crystal, space group, system, functional, volume per atom [Å^3/atom]
ordered In0.4Ga0.6As0.6Sb0.4, "R3m, #160", -, PET-OMat-S+D3(BJ) (machine-learned potential), 28
CdPb4Se5, "I4/mmm, #139", "(110) biaxial strain, ε = +2%", MACE-MPA-0 (machine-learned potential), 30
ordered MgGeTe0.75S0.25Se, "P1, #1", -, PET-OMat-S (machine-learned potential), 24
SrPb2Te3, "P-3m1, #164", -, DFT (r2SCAN), 36